Calculated properties

Crystal  Functional  Remark  Result
rhombohedral RbHoSe2(0001)/tetragonal Ba2OTe(001) interface  r2SCAN+rVV10 with HSE06 band edges  4f levels left out  E_v(film) - E_v(substrate) 1.95 eV; E_c(film) - E_c(substrate) 2.10 eV
film of hexagonal MnSb(10-10) on cubic Li2AgSb(110)  r2SCAN+rVV10  -  shortest film–substrate distance 2.72 angstrom; interface dipole potential step ΔV 1.28 eV
TiGe2–β-Ga2O3(-201) interface  DFT-r2SCAN  -  specific interface energy γ_i -1.26 J/m²
P4/mbm Ta3B2(100) on I4/mmm Sr2TiO4(110)  r2SCAN+rVV10  this method failed a lab check: work of separation  work per unit area to separate the interface into two free surfaces 2.01 J/m²
film of hexagonal InGaO3(11-20) on cubic SrTiO3(110)  r2SCAN+rVV10  -  work per unit area to separate the interface into two free surfaces 1.50 J/m²; shortest film–substrate distance 1.90 angstrom; interface dipole potential step ΔV -0.64 eV
film of cubic ZnSe(110) on tetragonal CuGaS2(101)  r2SCAN+rVV10  -  work per unit area to separate the interface into two free surfaces 0.62 J/m²; shortest film–substrate distance 2.32 angstrom; interface dipole potential step ΔV -0.04 eV
Hf5Ge3 on BAs(001)  r2SCAN with HSE06 band edges  this method failed its lab check  Schottky barrier height for electrons 1.12 eV; Schottky barrier height for holes 0.64 eV
Mo0.5W0.5Te2/MoTe2 bilayer  HSE06 with r2SCAN's spin-orbit shift  -  calculated band gap E_g of the bottom layer 1.367 eV; calculated band gap E_g of the top layer 1.286 eV